Computed values

the solution-phase Si-Si bond oxidation of SiF₃-SiH₂SiH₃ (Si cluster model, oxidizer: H₂O₂, solvent: water) (3 additional explicit water molecules, 1 M etchant, stepwise oxidation) was studied in LC-ωPBE-D3(BJ)/SMD//B3LYP-D4 (remark: this method missed its lab check), where its reactant-complex free energy at 25 °C, referenced to the free reactants equals 30.7 kJ mol⁻¹, its free energy of the Si–O bond-forming transition state TS1 relative to the isolated reactants at 25 °C equals 33.8 kJ mol⁻¹, its ΔG of the first intermediate (adduct) vs. separated reactants at 25 °C equals 27.5 kJ mol⁻¹, its Gibbs free energy of the second intermediate (adduct) relative to the separated reactants at 25 °C equals 30.1 kJ mol⁻¹, its relative Gibbs free energy G_rel of TS3 versus separated reactants, Si-O formation, Si-Si and O-O bond breaking and H transfer, 25 °C equals 75.9 kJ mol⁻¹ and its product-complex free energy at 25 °C, referenced to the free reactants equals -506.7 kJ mol⁻¹.
Within LC-ωPBE-D3(BJ)/SMD//B3LYP-D4, the aqueous cleavage of the Ge-Ge bond of GeH2-Ge on an edge of a ten-atom cage cut from germanium and capped with H, as on a (100) face (a cluster model of germanium) by F⁻ (explicit solvation by 3 extra waters, 1 molar etchant, direct channel, not via an adduct) (remark: this method missed its lab check) is found to have a reactant-complex free energy at 25 °C, referenced to the free reactants of 30.0 kJ mol⁻¹, a ΔG_INT1 vs. separate reactants (broken bond, new group on the central atom, 25 °C) of 160.6 kJ mol⁻¹, a Gibbs free energy change at 25 °C from the separated reactants to the second intermediate, with the bond broken and a new group bonded to the central atom of 161.7 kJ mol⁻¹, a ΔG(TS3, Ge–F cleavage + H transfer) vs. separated reactants at 25 °C of 172.0 kJ mol⁻¹ and a product-complex free energy at 25 °C, referenced to the free reactants of 94.8 kJ mol⁻¹.
Within LC-ωPBE-D3(BJ)/SMD//B3LYP-D4, the aqueous oxidation of the Si-Sb bond of SiH2(OH)-SbH2 (a cluster model of antimony-doped silicon) by peracetic acid with HF (3 more explicit waters, c(etchant) = 1 mol/L, etchant preassembled, oxidation in one step) (remark: this method missed its lab check) is found to have a reactant-complex free energy at 25 °C, referenced to the free reactants of 15.9 kJ mol⁻¹, a ΔGTS relative to separated reactants, Si-O formation, Sb-O formation, Si-Sb scission, O-O scission and transfer of 5 H, 25 °C of 73.2 kJ mol⁻¹ and a product-complex free energy at 25 °C, referenced to the free reactants of -432.2 kJ mol⁻¹.
Within r2SCAN-D4/SMD//B3LYP-D4, Ga–N bond cleavage in Ga(OH)₂(H₂O)-NH₂ (a cluster model of GaN) by HF in aqueous solution (3 extra explicit H2O, [etchant] = 1 M, incoming ligand coordinates to the metal first) (remark: this method missed its lab check; includes the metal's uptake of water; the metal may hold too few waters) is found to have a reactant-complex free energy at 25 °C, referenced to the free reactants of 2.3 kJ mol⁻¹.
the ethylenediamine-assisted reaction Si(OSiH₃)₃-OH + H2O (aq, Si-O cleavage, SiO₂ cluster model) (plus 3 explicit H2O, etchant conc. 1 M, proceeding associatively) was studied in ωB97M-V/C-PCM//B3LYP-D4 (remark: this method missed its lab check), where its reactant-complex free energy at 25 °C, referenced to the free reactants equals -3.1 kJ mol⁻¹, its first transition-state free energy with respect to infinitely separated reactants (silicon–oxygen bond formation and hydrogen transfer, 25 °C) equals 41.8 kJ mol⁻¹, its ΔG of the first intermediate (adduct) vs. separated reactants at 25 °C equals 36.0 kJ mol⁻¹, its Gibbs free energy of the second intermediate (adduct) relative to the separated reactants at 25 °C equals 25.6 kJ mol⁻¹, its Gibbs free energy of TS3 (H transfer) relative to the separated reactants at 25 °C equals 44.5 kJ mol⁻¹ and its relative free energy ΔG of the adduct INT3 at 25 °C with the separated reactants as reference equals 36.5 kJ mol⁻¹.
OH⁻-mediated Sn–O bond scission in the SnO₂ model cluster Sn(OH)₃-OSn(OH)₃ in water (3 additional explicit water molecules, 1 M etchant, hydrolysis) was studied in LC-ωPBE-D3(BJ)/SMD//B3LYP-D4 (remark: this method missed its lab check; includes the metal's uptake of water; the metal may hold too few waters; forms with a further bridge, which can be much lower, were left out), where its reactant-complex free energy at 25 °C, referenced to the free reactants equals -144.2 kJ mol⁻¹, its free energy change from the separate reactants to the Sn-O bond-breaking transition state at 25 °C equals -98.2 kJ mol⁻¹ and its product-complex free energy at 25 °C, referenced to the free reactants equals -100.1 kJ mol⁻¹.
Within r2SCAN-D4/SMD//B3LYP-D4, the NH₃-promoted aqueous-phase hydrolysis of the Ge-Si linkage in the Ge(SiH₃)₂(OH)-SiH₃ cluster representing SiGe (plus 3 explicit H2O, etchant conc. 1 M, proceeding associatively) (remark: this method missed its lab check) is found to have a reactant-complex free energy at 25 °C, referenced to the free reactants of 13.1 kJ mol⁻¹, a ΔG of the first intermediate (adduct) vs. separated reactants at 25 °C of 42.5 kJ mol⁻¹, a Gibbs free energy change at 25 °C from the separated reactants to the second intermediate, with the bond broken and a new group bonded to the central atom of 112.9 kJ mol⁻¹, a Gibbs free energy of TS3 (H transfer) relative to the separated reactants at 25 °C of 104.2 kJ mol⁻¹ and a product-complex free energy at 25 °C, referenced to the free reactants of 6.7 kJ mol⁻¹.
Within LC-ωPBE-D3(BJ)/SMD//B3LYP-D4, the aqueous cleavage of the Nb-O bond of NbO(OH)2-ONbO(OH)2 (a cluster model of Nb2O5) by H3PO4 (3 further explicit waters, etchant at 1 mol/L, a path on which the metal first binds the new group) (remark: this method missed its lab check; includes the metal's uptake of water; the metal may hold too few waters; forms with a further bridge, which can be much lower, were left out) is found to have a reactant-complex free energy at 25 °C, referenced to the free reactants of -25.4 kJ mol⁻¹, a free energy of the Nb–O bond-forming transition state TS1 relative to the isolated reactants at 25 °C of -17.2 kJ mol⁻¹, a Gibbs free energy of the intermediate (bond intact, new non-water ligand on the metal) relative to the separated reactants at 25 °C of -60.9 kJ mol⁻¹, a relative free energy of TS2 at 25 °C (Nb-O cleavage, separated reactants taken as zero) of -24.6 kJ mol⁻¹ and a product-complex free energy at 25 °C, referenced to the free reactants of -39.5 kJ mol⁻¹.
Within r2SCAN-D4/SMD//B3LYP-D4, the aqueous cleavage of the Si-O bond of Si(OSiH3)(CH3)2-OSiH3 (a cluster model of a low-k organosilicate) by H3PO4 with H3O⁺ (3 further explicit waters, etchant at 1 mol/L, its parts already together, associative path) (remark: this method missed its lab check) is found to have a reactant-complex free energy at 25 °C, referenced to the free reactants of 24.9 kJ mol⁻¹, a first transition-state free energy with respect to infinitely separated reactants (silicon–oxygen bond formation and hydrogen transfer, 25 °C) of 87.2 kJ mol⁻¹, a Gibbs free energy change for forming the intermediate adduct from the separated reactants at 25 °C of 79.5 kJ mol⁻¹, a ΔG(separated reactants → TS2) for Si–O bond cleavage with transfer of hydrogen at 25 °C of 80.3 kJ mol⁻¹ and a product-complex free energy at 25 °C, referenced to the free reactants of 32.9 kJ mol⁻¹.
the aqueous cleavage of the B-O bond of [BF3-OSiH3]⁻ (a cluster model of borosilicate glass) by water (helped by H3PO4) (explicit solvation by 3 extra waters, 1 molar etchant, direct channel, not via an adduct) was studied in ωB97M-V/SMD//B3LYP-D4 (remark: this method missed its lab check), where its reactant-complex free energy at 25 °C, referenced to the free reactants equals 11.8 kJ mol⁻¹, its TS ΔG relative to infinitely separated reactants, B-O bond formation, B-O bond cleavage and H transfer, 25 °C equals 121.3 kJ mol⁻¹ and its product-complex free energy at 25 °C, referenced to the free reactants equals 21.5 kJ mol⁻¹.
the breaking of the Si-N bond by OH⁻(aq) in SiN_x modeled as the cluster SiF₃-N(SiH₃)₂ (plus 4 explicit H2O, etchant conc. 1 M, proceeding associatively) was studied in ωB97M-V/SMD//B3LYP-D4 (remark: this method missed its lab check), where its reactant-complex free energy at 25 °C, referenced to the free reactants equals 31.4 kJ mol⁻¹, its ΔG‡ of TS2 (2 H transfers) measured from the separated reactants at 25 °C equals 3.5 kJ mol⁻¹, its Gibbs free energy of the second intermediate (adduct) relative to the separated reactants at 25 °C equals -83.9 kJ mol⁻¹, its ΔG‡(TS3) relative to separated reactants (Si–N scission + 2 H transfers, 25 °C) equals -1.9 kJ mol⁻¹ and its product-complex free energy at 25 °C, referenced to the free reactants equals -100.0 kJ mol⁻¹.
the aqueous cleavage of the Si-C bond of SiF3-CH2SiH3 (a cluster model of SiC or SiCO) by HF with H3O⁺ (extra explicit H2O: 3, etchant: 1 mol/L, preassociated, mechanism: associative) was studied in ωB97M-V/C-PCM//B3LYP-D4 (remark: this method missed its lab check), where its reactant-complex free energy at 25 °C, referenced to the free reactants equals 47.0 kJ mol⁻¹, its first transition-state free energy with respect to infinitely separated reactants (silicon–fluorine bond formation and hydrogen transfer, 25 °C) equals 64.7 kJ mol⁻¹, its Gibbs free energy change for forming the intermediate adduct from the separated reactants at 25 °C equals 57.7 kJ mol⁻¹, its G(TS2) − ΣG(isolated reactants) for Si–C bond breaking with H transfer at 25 °C equals 165.9 kJ mol⁻¹ and its product-complex free energy at 25 °C, referenced to the free reactants equals -15.2 kJ mol⁻¹.
aqueous Si-N scission of SiH(OH)₂-NHSiH₃ (SiN cluster model) by 2 HF (extra explicit H2O: 3, etchant: 1 mol/L, preassociated, mechanism: associative) was studied in r2SCAN-D4/SMD//B3LYP-D4 (remark: this method missed its lab check), where its reactant-complex free energy at 25 °C, referenced to the free reactants equals 19.5 kJ mol⁻¹, its free energy of the Si–F bond-forming transition state TS1 relative to the isolated reactants at 25 °C equals 42.2 kJ mol⁻¹, its Gibbs free energy change for forming the intermediate adduct from the separated reactants at 25 °C equals -18.2 kJ mol⁻¹ and its product-complex free energy at 25 °C, referenced to the free reactants equals -55.1 kJ mol⁻¹.
Within ωB97M-V/C-PCM//B3LYP-D4, the HO₂⁻-mediated cleavage of the Si-N bond of the silicon nitride cluster model Si(NHSiH₃)(NH₂)₂-NH₂ in water, the O-O bond of HO₂⁻ staying intact (plus 3 explicit H2O, etchant conc. 1 M, proceeding associatively) (remark: this method missed its lab check) is found to have a reactant-complex free energy at 25 °C, referenced to the free reactants of 27.8 kJ mol⁻¹, a free energy of the Si–O bond-forming transition state TS1 relative to the isolated reactants at 25 °C of 42.0 kJ mol⁻¹, a ΔG of the first intermediate (adduct) vs. separated reactants at 25 °C of 37.1 kJ mol⁻¹, a relative free energy of the second transition structure (H transfer) at 25 °C, with the sum of the isolated reactants set to zero of 44.7 kJ mol⁻¹, a Gibbs free energy of the second intermediate (adduct) relative to the separated reactants at 25 °C of 21.4 kJ mol⁻¹ and a ΔG(TS3, Si–N cleavage) vs. separated reactants at 25 °C of 18.9 kJ mol⁻¹.
Within PBE0-D3(BJ)/SMD//B3LYP-D4, aqueous Si-N bond scission in Si(NHSiH₃)(OH)₂-NHSiH₃ (a cluster representing silicon nitride) by H₃PO₄ in the presence of H₃O⁺ (extra explicit H2O: 3, etchant: 1 mol/L, preassociated, mechanism: associative) (remark: this method missed its lab check) is found to have a reactant-complex free energy at 25 °C, referenced to the free reactants of 20.0 kJ mol⁻¹, a free energy of the Si–O bond-forming transition state TS1 relative to the isolated reactants at 25 °C of 30.8 kJ mol⁻¹, a ΔG of the first intermediate (adduct) vs. separated reactants at 25 °C of -3.1 kJ mol⁻¹, a Gibbs free energy of the second intermediate (adduct) relative to the separated reactants at 25 °C of 2.8 kJ mol⁻¹, a relative free energy of TS2 at 25 °C (Si-N cleavage, separated reactants taken as zero) of 10.7 kJ mol⁻¹ and a product-complex free energy at 25 °C, referenced to the free reactants of -49.3 kJ mol⁻¹.
Within PBE0-D3(BJ)/SMD//B3LYP-D4, HF-mediated Ge–O bond cleavage of GeH₃-OH in water (plus 3 explicit H2O, etchant conc. 1 M, proceeding associatively) (remark: this method missed its lab check) is found to have a reactant-complex free energy at 25 °C, referenced to the free reactants of 11.9 kJ mol⁻¹.